Simulation summary

formula & case & functional & remark & result \\
\hline
pristine W(110) & one impact of a neutral 75 eV Ar atom, incident along the normal, aimed at a point 0.1 Å from the middle of the widest gap between the top atoms, on a line that passes 1.57 Å from W at the top and 1.73 Å from W at the top, slab at 0 K, depths below the host's highest atom, negative above it & r²SCAN molecular dynamics & one trajectory, not a mean & kinetic energy of the projectile (at 22.2 fs) 45.47 eV; kinetic energy of the projectile (at 26.7 fs) 41.72 eV; kinetic energy of the projectile (at 31.5 fs) 7.11 eV; kinetic energy of the projectile (at 74.8 fs) 3.58 eV; kinetic energy of the projectile (at 183.5 fs) 3.07 eV; kinetic energy of the projectile (at 248.4 fs) 3.68 eV \\
GaN(0001) with θ(Cl) = 3/4 ML, 1 ML being one per top Ga & one impact of a neutral 25 eV Ar atom, incident along the normal, on a line that passes 1.42 Å from Cl 1.8 Å above the top and 0.16 Å from Ga 0.1 Å below the top, slab at 0 K, depths below the host's highest atom, negative above it & r²SCAN molecular dynamics & one trajectory, not a mean & kinetic energy of the projectile (at 1.2 fs) 25.03 eV; kinetic energy of the projectile (at 7.1 fs) 24.96 eV; kinetic energy of the projectile (at 13 fs) 24.20 eV; kinetic energy of the projectile (at 19.2 fs) 20.93 eV; kinetic energy of the projectile (at 26.1 fs) 15.28 eV; kinetic energy of the projectile (at 34 fs) 12.52 eV \\
α-quartz SiO2(0001) with 9.7 geminal silanols per nm² & one impact of a neutral 25 eV Ar atom, incident along the normal, aimed at a point 0.1 Å from the highest Si atom, on a line that passes 1.36 Å from O at the top and 1.42 Å from O 0.2 Å below the top, slab at 0 K, depths below the host's highest atom, negative above it & r²SCAN molecular dynamics & the total energy wasn't well conserved; one trajectory, not a mean & kinetic energy of the projectile (at 1.2 fs) 25.01 eV; kinetic energy of the projectile (at 7.1 fs) 24.78 eV; kinetic energy of the projectile (at 13 fs) 23.11 eV; kinetic energy of the projectile (at 20.4 fs) 14.99 eV; kinetic energy of the projectile (at 27.6 fs) 4.91 eV; kinetic energy of the projectile (at 32.1 fs) 1.44 eV \\
p(2×2) buckled-dimer model of the bare Si0.5Ge0.5(100) surface & one impact of a neutral 50 eV Ar atom, incident along the normal, aimed at a point 0.1 Å from the highest atom, which is Ge, on a line that passes 0.09 Å from Ge at the top and 1.84 Å from Ge 1.7 Å below the top, slab at 0 K, depths below the host's highest atom, negative above it & r²SCAN molecular dynamics & one trajectory, not a mean & kinetic energy of the projectile (at 33.7 fs) 4.15 eV; kinetic energy of the projectile (at 47.3 fs) 4.27 eV \\
bare MgO(100) & one impact of a neutral 15 eV Ar atom, incident along the normal, aimed at a point 0.1 Å from the middle of the widest gap between the top atoms, on a line that passes 1.40 Å from O at the top and 1.45 Å from Mg at the top, slab at 0 K, depths below the host's highest atom, negative above it & r²SCAN molecular dynamics & the total energy wasn't well conserved; one trajectory, not a mean & kinetic energy of the projectile (at 74 fs) 0.17 eV; kinetic energy of the projectile (at 107 fs) 2.14 eV; kinetic energy of the projectile (at 125 fs) 4.30 eV; kinetic energy of the projectile (at 138.7 fs) 5.06 eV; kinetic energy of the projectile (at 151.8 fs) 5.10 eV; kinetic energy of the projectile (at 164.9 fs) 5.07 eV \\